aqueous-phase reaction of OH⁻ with SiF3-SiH2F (Si cluster model) that breaks the Si-Si bond, plus 3 explicit H2O, etchant conc. 1 M, proceeding associatively by r²SCAN-D4/SMD//B3LYP-D4 (remark: this method missed its lab check) -> ΔG of the first intermediate (adduct) vs. separated reactants at 25 °C -84.6 kJ/mol, free energy of the second transition state (Si–Si bond breaking) with respect to the isolated reactants at 25 °C -7.8 kJ/mol, Gibbs free energy of the second intermediate (bond cleaved, new group on the central atom) relative to the separated reactants at 25 °C -25.1 kJ/mol, G(TS3, 2 H transfers) − ΣG(isolated reactants) at 25 °C -27.2 kJ/mol, relative Gibbs energy of the post-reaction complex (25 °C, separated reactants as zero) -194.7 kJ/mol
BN (F-43m), Ga migration by the interstitial mechanism, path: the lowest for long-range travel, charge +1 by PBEsol (remark: not checked against measurements) -> diffusion barrier 4.81 eV